First-principles data

When TbIr₂B₂ (terbium iridium boride) in Fddd is calculated with DFT-r2SCAN, the modulus of rigidity is 51.3 GPa, the modulus of elasticity in tension is 142 GPa, the Poisson's ratio is 0.39, the density is 12.9 g/cm3, the bulk modulus is 210 GPa and the universal anisotropy index (5G_V/GR + KV/KR − 6) is 4.0. When Sn₄BiSb₃ (tin bismuth antimonide) in Pm3̄m is calculated with r²SCAN+rVV10, the colour parameter L* is 95, the CIELAB a* (+ red, − green) is 0.00, the b* coordinate in CIELAB colour space is -1 and the C* is 1. We ran DFT-r2SCAN on YRu₂Ga₂C (yttrium ruthenium gallium carbide) in P4/mmm and found that its orbital-resolved DOS at EF for Y 4d (eV⁻¹ per Y atom) is 0.93, its orbital-resolved DOS at EF for Ru 4d (eV⁻¹ per Ru atom) is 0.58, its orbital-resolved DOS at EF for Ga 4s (eV⁻¹ per Ga atom) is 0.036, its orbital-resolved DOS at EF for Ga 4p (eV⁻¹ per Ga atom) is 0.28 and its orbital-resolved DOS at EF for C 2p (eV⁻¹ per C atom) is 0.23. We ran r²SCAN+U on CuMg₁₄FeO₁₆ (copper magnesium iron oxide) in P4/mmm and found that its site-resolved magnetic moment (Cu) is -0.48 μ_B and its site-resolved magnetic moment (Fe) is 3.69 μ_B.